First-principles data

formula, system, functional, remark, result
wurtzite GaN with Mg on 16.7% of the cation sites and Hf on 16.7% of the cation sites, "stress-free, one quasi-random Ga32Mg8Hf8N48 cell, single domain", r2SCAN+rVV10, -, clamped-ion piezoelectric constant e33 -0.77 C/m²; internal-strain part of the piezoelectric constant e33 2.43 C/m²; clamped-ion elastic constant C33 390 GPa
Ba-substituted polar orthorhombic Hf0.5Zr0.5O2 with Ba on 3.12% of cation sites and 1.56% of the O sites vacant to compensate it, "(001) film at +1% biaxial strain, one quasi-random Zr16Hf15BaO63 cell, single domain, axis 1 the long one and 3 along the polarization as counted from fluorite", r2SCAN+rVV10, -, clamped-ion piezoelectric constant e33 0.58 C/m²; internal-strain part of the piezoelectric constant e33 -2.38 C/m²; clamped-ion elastic constant C33 415 GPa
polar Pca2₁ ZrO2 with cation-site fractions of 12.5% Y and 6.25% Mo, "stress-free, one quasi-random Zr26Y4Mo2O64 cell, single domain, axis 1 the long one and 3 along the polarization as counted from fluorite", r2SCAN+rVV10, -, clamped-ion piezoelectric constant e33 0.62 C/m²; internal-strain part of the piezoelectric constant e33 -2.59 C/m²; clamped-ion elastic constant C33 416 GPa
wurtzite AlN with Gd on 16.7% of the cation sites, "(0001) film at +3% biaxial strain, one quasi-random Al40Gd8N48 cell, single domain", r2SCAN+rVV10, -, clamped-ion piezoelectric constant e33 -0.37 C/m²; internal-strain part of the piezoelectric constant e33 2.52 C/m²; clamped-ion elastic constant C33 374 GPa
wurtzite-type GaN with zinc substituted on 8.33% and titanium on 8.33% of the cation sites, "stress-free, one quasi-random Ga40Zn4Ti4N48 cell, single domain", r2SCAN+rVV10, -, clamped-ion piezoelectric constant e33 -0.96 C/m²; internal-strain part of the piezoelectric constant e33 1.86 C/m²; clamped-ion elastic constant C33 440 GPa
Ca-substituted polar orthorhombic Hf0.5Zr0.5O2 with Ca on 3.12% of cation sites and 1.56% of the O sites vacant to compensate it, "(001) film at -2% biaxial strain, one quasi-random Zr16Hf15CaO63 cell, single domain, axis 1 the long one and 3 along the polarization as counted from fluorite", r2SCAN+rVV10, functionals disagree widely, clamped-ion piezoelectric constant e33 0.64 C/m²; internal-strain part of the piezoelectric constant e33 -1.45 C/m²
hexagonal wurtzite Al0.67Sc0.33N with a cation-site Hf fraction of 2.08% and an anion-site C fraction of 2.08%, "stress-free, one quasi-random Al31Sc16HfCN47 cell, single domain", r2SCAN+rVV10, -, clamped-ion piezoelectric constant e33 -0.48 C/m²; internal-strain part of the piezoelectric constant e33 3.23 C/m²; clamped-ion elastic constant C33 359 GPa
wurtzite-type GaN with zinc substituted on 8.33% and silicon on 8.33% of the cation sites, "stress-free, one quasi-random Ga40Zn4Si4N48 cell, single domain", r2SCAN+rVV10, -, clamped-ion piezoelectric constant e33 -0.85 C/m²; internal-strain part of the piezoelectric constant e33 1.60 C/m²; clamped-ion elastic constant C33 472 GPa
hexagonal wurtzite Al0.75Sc0.25N having Mg on 18.8% of its cation sites and compensating vacancies on 6.25% of its N sites, "stress-free, one quasi-random Al27Sc12Mg9N45 cell, single domain", r2SCAN+rVV10, -, clamped-ion piezoelectric constant e33 -0.10 C/m²; internal-strain part of the piezoelectric constant e33 3.84 C/m²; clamped-ion elastic constant C33 305 GPa
"Ti-substituted Pca2₁ HfO2, 12.5% of cation sites", "(001) film at +2% biaxial strain, one quasi-random Hf28Ti4O64 cell, single domain, axis 1 the long one and 3 along the polarization as counted from fluorite", r2SCAN+rVV10, -, clamped-ion piezoelectric constant e33 0.56 C/m²; internal-strain part of the piezoelectric constant e33 -3.70 C/m²; clamped-ion elastic constant C33 441 GPa
polar orthorhombic (Pca21) ZrO2 with Ge on 9.38% of the cation sites, "stress-free, one quasi-random Zr29Ge3O64 cell, single domain, axis 1 the long one and 3 along the polarization as counted from fluorite", r2SCAN+rVV10, the polar phase is strongly distorted, clamped-ion piezoelectric constant e33 0.52 C/m²; internal-strain part of the piezoelectric constant e33 -2.79 C/m²; clamped-ion elastic constant C33 443 GPa
wurtzite Ga0.75Sc0.25N with La on 4.17% of the cation sites, "stress-free, one quasi-random Ga34Sc12La2N48 cell, single domain", r2SCAN+rVV10, -, clamped-ion piezoelectric constant e33 -0.89 C/m²; internal-strain part of the piezoelectric constant e33 2.53 C/m²; clamped-ion elastic constant C33 364 GPa
hexagonal wurtzite Al0.67Sc0.33N having Zn on 6.25% of its cation sites and compensating vacancies on 2.08% of its N sites, "stress-free, one quasi-random Al29Sc16Zn3N47 cell, single domain", r2SCAN+rVV10, -, clamped-ion piezoelectric constant e33 -0.49 C/m²; internal-strain part of the piezoelectric constant e33 3.01 C/m²; clamped-ion elastic constant C33 354 GPa
hexagonal wurtzite AlN with a cation-site Mg fraction of 2.08% and an anion-site O fraction of 2.08%, "stress-free, one quasi-random Al47MgN47O cell, single domain", r2SCAN+rVV10, -, clamped-ion piezoelectric constant e33 -0.42 C/m²; internal-strain part of the piezoelectric constant e33 1.95 C/m²; clamped-ion elastic constant C33 467 GPa
wurtzite Al0.75Sc0.25N with 16.7% La on the cation sublattice, "(0001) film at +3% biaxial strain, one quasi-random Al28Sc12La8N48 cell, single domain", r2SCAN+rVV10, -, clamped-ion piezoelectric constant e33 -0.46 C/m²; internal-strain part of the piezoelectric constant e33 3.05 C/m²; clamped-ion elastic constant C33 313 GPa
wurtzite GaN with 16.7% Lu on the cation sublattice, "(0001) film at +3% biaxial strain, one quasi-random Ga40Lu8N48 cell, single domain", r2SCAN+rVV10, -, clamped-ion piezoelectric constant e33 -0.69 C/m²; internal-strain part of the piezoelectric constant e33 2.61 C/m²; clamped-ion elastic constant C33 368 GPa
wurtzite Al0.67Sc0.33N with 8.33% La on the cation sublattice, "(0001) film at -3% biaxial strain, one quasi-random Al28Sc16La4N48 cell, single domain", r2SCAN+rVV10, -, clamped-ion piezoelectric constant e33 -0.73 C/m²; internal-strain part of the piezoelectric constant e33 2.45 C/m²; clamped-ion elastic constant C33 384 GPa
wurtzite GaN with 33.3% Er on the cation sublattice, "stress-free, one quasi-random Ga32Er16N48 cell, single domain", r2SCAN+rVV10, -, clamped-ion piezoelectric constant e33 -0.81 C/m²; internal-strain part of the piezoelectric constant e33 2.61 C/m²; clamped-ion elastic constant C33 345 GPa
Ga-substituted polar orthorhombic ZrO2 with Ga on 6.25% of cation sites and 1.56% of the O sites vacant to compensate it, "(111) film at +1% biaxial strain, one quasi-random Zr30Ga2O63 cell, single domain, axis 1 the long one and 3 along the polarization as counted from fluorite", r2SCAN+rVV10, -, clamped-ion piezoelectric constant e33 0.58 C/m²; internal-strain part of the piezoelectric constant e33 -1.78 C/m²; clamped-ion elastic constant C33 423 GPa
wurtzite AlN with 25% Gd on the cation sublattice, "stress-free, one quasi-random Al36Gd12N48 cell, single domain", r2SCAN+rVV10, -, clamped-ion piezoelectric constant e33 -0.56 C/m²; internal-strain part of the piezoelectric constant e33 2.26 C/m²; clamped-ion elastic constant C33 385 GPa
wurtzite Al0.67Sc0.33N with B on 8.33% of the cation sites, "(0001) film at +2% biaxial strain, one quasi-random Al28Sc16B4N48 cell, single domain", r2SCAN+rVV10, -, clamped-ion piezoelectric constant e33 -0.30 C/m²; internal-strain part of the piezoelectric constant e33 3.30 C/m²; clamped-ion elastic constant C33 353 GPa
Gd-substituted polar orthorhombic HfO2 with Gd on 6.25% of cation sites and 1.56% of the O sites vacant to compensate it, "(001) film at -2% biaxial strain, one quasi-random Hf30Gd2O63 cell, single domain, axis 1 the long one and 3 along the polarization as counted from fluorite", r2SCAN+rVV10, -, clamped-ion piezoelectric constant e33 0.62 C/m²; internal-strain part of the piezoelectric constant e33 -1.57 C/m²; clamped-ion elastic constant C33 462 GPa
"Ti-substituted Pca2₁ HfO2, 9.38% of cation sites", "stress-free, one quasi-random Hf29Ti3O64 cell, single domain, axis 1 the long one and 3 along the polarization as counted from fluorite", r2SCAN+rVV10, -, clamped-ion piezoelectric constant e33 0.64 C/m²; internal-strain part of the piezoelectric constant e33 -2.70 C/m²; clamped-ion elastic constant C33 456 GPa
Y-substituted polar orthorhombic HfO2 with Y on 6.25% of cation sites and 1.56% of the O sites vacant to compensate it, "(111) film at -3% biaxial strain, one quasi-random Hf30Y2O63 cell, single domain, axis 1 the long one and 3 along the polarization as counted from fluorite", r2SCAN+rVV10, -, clamped-ion piezoelectric constant e33 0.59 C/m²; internal-strain part of the piezoelectric constant e33 -2.58 C/m²; clamped-ion elastic constant C33 483 GPa